DFT results

Rb2PbO3 (Cmc21), electrons by HSE06+SOC → S (900 K, doping 1e+18 cm⁻³) -546 μV/K, S (900 K, doping 1e+19 cm⁻³) -349 μV/K, S (900 K, doping 1e+20 cm⁻³) -166 μV/K
CrTlS<sub>2</sub> (R3m) by DFT (r2SCAN) (remark: may be too low, without LO-TO splitting) → highest lattice vibrational frequency 344 cm-1